Relaxed structures from a DFT study of a neutral Pb atom on Ge's site in clean Ge(001)-2×1

They can include metastable forms and reference structures, such as a clean host or a free molecule. Learned potentials proposed many of the starting structures, and made any amorphous part.

A slab (Ge111H16Pb), relaxed in r2SCAN+rVV10 with the first 32 atoms held:
128
Lattice="11.3144 0 0 0 11.3144 0 0 0 32.5" pbc="T T F"
H 3.415 0.586 6
H 9.072 0.586 6
H 5.071 2.242 6
H 10.728 2.242 6
H 0.586 3.415 6
H 6.244 3.415 6
H 2.242 5.071 6
H 7.899 5.071 6
H 3.415 6.244 6
H 9.072 6.244 6
H 5.071 7.899 6
H 10.728 7.899 6
H 0.586 9.072 6
H 6.244 9.072 6
H 2.242 10.728 6
H 7.899 10.728 6
Ge 4.243 1.414 7
Ge 9.9 1.414 7
Ge 1.414 4.243 7
Ge 7.072 4.243 7
Ge 4.243 7.072 7
Ge 9.9 7.072 7
Ge 1.414 9.9 7
Ge 7.072 9.9 7
Ge 0 0 8.414
Ge 5.657 0 8.414
Ge 2.829 2.829 8.414
Ge 8.486 2.829 8.414
Ge 0 5.657 8.414
Ge 5.657 5.657 8.414
Ge 2.829 8.486 8.414
Ge 8.486 8.486 8.414
Ge 1.413 1.413 9.819
Ge 7.071 1.418 9.823
Ge 4.247 4.242 9.823
Ge 9.896 4.245 9.816
Ge 1.415 7.073 9.826
Ge 7.073 7.067 9.816
Ge 4.242 9.9 9.819
Ge 9.901 9.901 9.826
Ge 2.828 -0.001 11.231
Ge 8.487 0.008 11.234
Ge 5.656 2.827 11.244
Ge 11.305 2.827 11.22
Ge 2.837 5.659 11.234
Ge 8.487 5.659 11.232
Ge 0.001 8.487 11.243
Ge 5.656 8.477 11.22
Ge 1.409 4.238 12.619
Ge 7.077 4.248 12.65
Ge 7.067 9.893 12.619
Ge 4.236 1.407 12.653
Ge 9.904 1.422 12.653
Ge 4.25 7.075 12.654
Ge 9.897 7.07 12.653
Ge 1.42 9.905 12.655
Ge 2.799 2.826 14.045
Ge 0.012 5.645 14.044
Ge 8.48 8.506 14.047
Ge 5.647 11.277 14.043
Ge 0.01 0.013 14.07
Ge 8.488 2.837 14.07
Ge 5.672 5.666 14.069
Ge 2.835 8.489 14.071
Ge 7.065 1.377 15.43
Ge 4.214 4.246 15.43
Ge 1.416 1.418 15.511
Ge 9.929 4.243 15.48
Ge 1.411 7.068 15.463
Ge 7.08 7.107 15.481
Ge 4.241 9.894 15.511
Ge 9.903 9.909 15.465
Ge 5.555 2.727 16.768
Ge 8.588 5.757 16.843
Ge 8.484 0.003 16.877
Ge 0 2.829 16.942
Ge 2.827 5.657 16.873
Ge 0.016 8.504 16.874
Ge 5.659 8.485 16.942
Ge 2.816 11.301 16.942
Ge 4.242 1.412 18.327
Ge 9.906 1.362 18.334
Pb 7.05 4.212 18.343
Ge 1.44 4.266 18.323
Ge 4.189 7.074 18.329
Ge 9.955 7.126 18.328
Ge 1.393 9.877 18.332
Ge 7.097 9.924 18.324
Ge 5.722 0.056 19.745
Ge 2.844 2.851 19.747
Ge 0.064 5.712 19.745
Ge 8.499 8.505 19.746
Ge 2.797 8.48 19.752
Ge 11.269 11.24 19.755
Ge 8.579 2.701 19.873
Ge 5.483 5.697 19.861
Ge 1.383 1.402 21.06
Ge 9.963 4.273 21.1
Ge 7.03 7.088 21.088
Ge 4.266 9.932 21.055
Ge 7.099 1.391 21.318
Ge 4.176 4.217 21.318
Ge 1.437 7.088 21.279
Ge 9.873 9.869 21.28
Ge 2.826 0.01 22.441
Ge 8.471 5.662 22.446
Ge 0.03 2.84 22.504
Ge 5.655 8.529 22.492
Ge 5.657 2.823 22.731
Ge -0.001 8.477 22.731
Ge 2.804 5.656 22.773
Ge 8.486 11.279 22.772
Ge 7.062 4.377 24.046
Ge 1.411 10.041 24.038
Ge 4.263 1.258 24.052
Ge 10.074 1.357 24.076
Ge 1.265 4.28 24.134
Ge 9.917 6.911 24.059
Ge 4.41 7.03 24.07
Ge 6.921 9.926 24.124
Ge 9.195 3.496 24.844
Ge 2.137 2.132 24.873
Ge 7.781 7.769 24.869
Ge 3.544 9.169 24.853
Ge 0.464 0.407 25.676
Ge 10.836 5.213 25.69
Ge 6.105 6.061 25.668
Ge 5.197 10.891 25.698

A slab (Ge111H16Pb), relaxed in r2SCAN+rVV10 with the first 32 atoms held:
128
Lattice="11.3144 0 0 0 11.3144 0 0 0 32.5" pbc="T T F"
H 3.415 0.586 6
H 9.072 0.586 6
H 5.071 2.242 6
H 10.728 2.242 6
H 0.586 3.415 6
H 6.244 3.415 6
H 2.242 5.071 6
H 7.899 5.071 6
H 3.415 6.244 6
H 9.072 6.244 6
H 5.071 7.899 6
H 10.728 7.899 6
H 0.586 9.072 6
H 6.244 9.072 6
H 2.242 10.728 6
H 7.899 10.728 6
Ge 4.243 1.414 7
Ge 9.9 1.414 7
Ge 1.414 4.243 7
Ge 7.072 4.243 7
Ge 4.243 7.072 7
Ge 9.9 7.072 7
Ge 1.414 9.9 7
Ge 7.072 9.9 7
Ge 0 0 8.414
Ge 5.657 0 8.414
Ge 2.829 2.829 8.414
Ge 8.486 2.829 8.414
Ge 0 5.657 8.414
Ge 5.657 5.657 8.414
Ge 2.829 8.486 8.414
Ge 8.486 8.486 8.414
Ge 1.415 1.415 9.825
Ge 7.076 1.397 9.818
Ge 4.244 4.244 9.831
Ge 9.917 4.238 9.811
Ge 1.397 7.076 9.818
Ge 7.071 7.071 9.824
Ge 4.238 9.917 9.811
Ge 9.899 9.899 9.832
Ge 2.826 0.003 11.242
Ge 0.003 2.826 11.242
Ge 5.659 2.8 11.224
Ge 2.8 5.659 11.224
Ge 8.515 5.656 11.211
Ge 5.656 8.515 11.211
Ge 11.311 8.488 11.255
Ge 8.488 11.311 11.255
Ge 7.174 4.15 12.568
Ge 4.15 7.174 12.568
Ge 4.239 1.409 12.668
Ge 9.922 1.402 12.669
Ge 1.409 4.239 12.668
Ge 9.895 7.065 12.669
Ge 1.402 9.922 12.669
Ge 7.065 9.895 12.669
Ge 0.004 0.004 14.094
Ge 2.788 2.787 14.089
Ge 8.526 2.812 14.083
Pb 5.664 5.664 14.103
Ge 11.31 5.653 14.086
Ge 2.812 8.526 14.083
Ge 8.503 8.503 14.091
Ge 5.653 11.31 14.086
Ge 1.397 1.396 15.535
Ge 7.074 1.42 15.481
Ge 9.905 4.249 15.528
Ge 1.419 7.075 15.48
Ge 4.25 9.904 15.528
Ge 9.909 9.91 15.49
Ge 4.132 4.133 15.595
Ge 7.175 7.174 15.645
Ge 8.481 0.004 16.896
Ge 5.655 2.794 16.929
Ge 2.791 5.656 16.929
Ge 0.004 8.484 16.896
Ge 11.313 2.832 16.962
Ge 8.525 5.66 16.998
Ge 5.661 8.524 16.998
Ge 2.833 11.312 16.962
Ge 9.874 1.393 18.344
Ge 7.047 4.222 18.347
Ge 4.223 7.045 18.345
Ge 1.395 9.873 18.345
Ge 4.271 1.412 18.376
Ge 1.412 4.27 18.377
Ge 9.955 7.095 18.377
Ge 7.095 9.953 18.378
Ge 5.677 0.02 19.809
Ge 8.427 2.772 19.765
Ge 2.887 2.886 19.765
Ge 5.64 5.64 19.767
Ge 0.02 5.676 19.809
Ge 2.774 8.424 19.765
Ge 8.549 8.547 19.766
Ge 11.296 11.296 19.758
Ge 1.432 1.442 21.065
Ge 9.859 4.221 21.087
Ge 7.094 7.104 21.069
Ge 4.211 9.868 21.086
Ge 7.055 1.402 21.305
Ge 4.269 4.265 21.29
Ge 1.407 7.05 21.305
Ge 9.929 9.925 21.289
Ge 2.817 0.005 22.464
Ge 11.311 2.83 22.465
Ge 8.47 5.664 22.474
Ge 5.655 8.484 22.475
Ge 8.494 0 22.747
Ge 0.006 8.487 22.746
Ge 5.659 2.834 22.753
Ge 2.841 5.654 22.754
Ge 4.093 1.431 24.063
Ge 9.886 1.562 24.073
Ge 1.452 4.079 24.07
Ge 7.225 4.215 24.085
Ge 9.754 7.093 24.067
Ge 4.232 7.214 24.082
Ge 7.114 9.739 24.074
Ge 1.573 9.87 24.076
Ge 10.627 4.953 24.847
Ge 4.972 10.607 24.846
Ge 0.709 0.693 24.863
Ge 6.368 6.352 24.877
Ge 2.402 2.382 25.682
Ge 8.94 3.267 25.677
Ge 8.066 8.046 25.689
Ge 3.282 8.926 25.677

A slab (Ge111H16Pb), relaxed in r2SCAN+rVV10 with the first 32 atoms held:
128
Lattice="11.3144 0 0 0 11.3144 0 0 0 32.5" pbc="T T F"
H 3.415 0.586 6
H 9.072 0.586 6
H 5.071 2.242 6
H 10.728 2.242 6
H 0.586 3.415 6
H 6.244 3.415 6
H 2.242 5.071 6
H 7.899 5.071 6
H 3.415 6.244 6
H 9.072 6.244 6
H 5.071 7.899 6
H 10.728 7.899 6
H 0.586 9.072 6
H 6.244 9.072 6
H 2.242 10.728 6
H 7.899 10.728 6
Ge 4.243 1.414 7
Ge 9.9 1.414 7
Ge 1.414 4.243 7
Ge 7.072 4.243 7
Ge 4.243 7.072 7
Ge 9.9 7.072 7
Ge 1.414 9.9 7
Ge 7.072 9.9 7
Ge 0 0 8.414
Ge 5.657 0 8.414
Ge 2.829 2.829 8.414
Ge 8.486 2.829 8.414
Ge 0 5.657 8.414
Ge 5.657 5.657 8.414
Ge 2.829 8.486 8.414
Ge 8.486 8.486 8.414
Ge 1.415 1.415 9.825
Ge 7.076 1.397 9.818
Ge 4.244 4.244 9.831
Ge 9.918 4.239 9.811
Ge 1.397 7.076 9.818
Ge 7.07 7.07 9.824
Ge 4.239 9.918 9.811
Ge 9.899 9.899 9.832
Ge 2.826 0.003 11.243
Ge 0.002 2.826 11.242
Ge 5.659 2.799 11.224
Ge 2.799 5.659 11.224
Ge 8.515 5.656 11.211
Ge 5.655 8.515 11.211
Ge 11.311 8.488 11.255
Ge 8.488 11.311 11.255
Ge 7.176 4.149 12.567
Ge 4.148 7.175 12.568
Ge 4.239 1.409 12.669
Ge 9.921 1.403 12.67
Ge 1.409 4.238 12.668
Ge 9.894 7.066 12.67
Ge 1.403 9.921 12.669
Ge 7.065 9.894 12.669
Ge 0.012 0.012 14.092
Ge 2.795 2.795 14.091
Ge 8.518 2.805 14.085
Ge 11.304 5.646 14.085
Pb 5.674 5.674 14.099
Ge 2.805 8.519 14.085
Ge 8.51 8.51 14.093
Ge 5.646 11.303 14.085
Ge 1.405 1.403 15.536
Ge 7.063 1.411 15.482
Ge 9.898 4.241 15.528
Ge 1.408 7.066 15.482
Ge 4.244 9.896 15.528
Ge 9.918 9.921 15.49
Ge 4.143 4.146 15.591
Ge 7.184 7.181 15.647
Ge 8.483 0.007 16.896
Ge 5.651 2.793 16.929
Ge 2.793 5.657 16.929
Ge 0 8.483 16.896
Ge -0.001 2.831 16.962
Ge 8.525 5.658 16.999
Ge 5.662 8.523 16.999
Ge 2.833 11.31 16.962
Ge 9.876 1.393 18.347
Ge 7.046 4.218 18.345
Ge 4.223 7.045 18.348
Ge 1.395 9.87 18.343
Ge 4.269 1.411 18.379
Ge 1.416 4.268 18.375
Ge 9.953 7.093 18.379
Ge 7.098 9.952 18.376
Ge 5.719 0.059 19.806
Ge 2.845 2.845 19.769
Ge 8.466 2.813 19.767
Ge 5.601 5.595 19.765
Ge 0.064 5.715 19.806
Ge 2.812 8.466 19.767
Ge 8.507 8.507 19.769
Ge 11.258 11.253 19.758
Ge 1.374 1.398 21.07
Ge 9.903 4.28 21.085
Ge 7.034 7.058 21.069
Ge 4.255 9.927 21.085
Ge 7.104 1.446 21.306
Ge 4.225 4.214 21.291
Ge 1.456 7.093 21.306
Ge 9.885 9.874 21.289
Ge 2.814 0.015 22.469
Ge 11.295 2.835 22.467
Ge 8.465 5.675 22.475
Ge 5.64 8.486 22.473
Ge 0.01 8.484 22.747
Ge 8.496 11.309 22.747
Ge 5.665 2.832 22.755
Ge 2.844 5.649 22.755
Ge 4.292 1.245 24.074
Ge 10.07 1.365 24.082
Ge 1.277 4.243 24.06
Ge 7.062 4.389 24.082
Ge 9.951 6.904 24.074
Ge 4.418 7.019 24.092
Ge 6.936 9.901 24.06
Ge 1.408 10.042 24.073
Ge 2.153 2.107 24.856
Ge 9.205 3.507 24.854
Ge 7.815 7.768 24.86
Ge 3.549 9.163 24.853
Ge 0.462 0.423 25.688
Ge 10.897 5.194 25.673
Ge 6.125 6.085 25.702
Ge 5.239 10.851 25.673
